Within r2SCAN+rVV10, monoclinic (P21/c) HfO2 with Nd on 6.25% of the cation sites and compensating vacancies on 1.56% of the O sites (clamped to the polar phase's (001) plane at 0% biaxial strain, in its own lowest orientation, one quasi-random Hf30Nd2O63 cell) is found to have an effective coordination number of Nd of 6.2, a mean bond length of Nd of 2.316 Å, an effective coordination number of Hf of 6.6, a mean bond length of Hf of 2.125 Å, an effective coordination number of O of 3.4 and a mean bond length of O of 2.131 Å.